DFT results

With DFT (r2SCAN), we obtain for a H–C defect pair (H$_\text{i}$–C$_\text{i}$) in silicon-I (q = +1) (remark: such values missed their lab check; one k-point can split like atoms by about 0.3 eV; the frozen core may make Si's shifts 10 to 20% too large) an initial-state Si 2p binding-energy shift from the perfect crystal (one atom 2.0 Å from the defect's centre) of 1.12 eV, an initial-state Si 2p binding-energy shift from the perfect crystal (mean over 2 atoms 2.1 Å from the defect's centre) of 0.71 eV, an initial-state Si 2p binding-energy shift from the perfect crystal (mean over 2 atoms 2.9 Å from the defect's centre) of 0.19 eV, an initial-state Si 2p binding-energy shift from the perfect crystal (one atom 3.0 Å from the defect's centre) of 0.34 eV, an initial-state Si 2p binding-energy shift from the perfect crystal (one atom 3.1 Å from the defect's centre) of 0.43 eV and an initial-state Si 2p binding-energy shift from the perfect crystal (one atom 3.2 Å from the defect's centre) of 0.21 eV.